PBEsol gives hexagonal La-Ni-Al compound La3NiAl5 [P-62m, hexagonal] an enthalpy of formation of -0.43 eV atom⁻¹. r²SCAN+rVV10 gives monoclinic ordered Sn0.5Ge0.5SSe [P21/m, monoclinic] an enthalpy of formation of -0.35 eV atom⁻¹.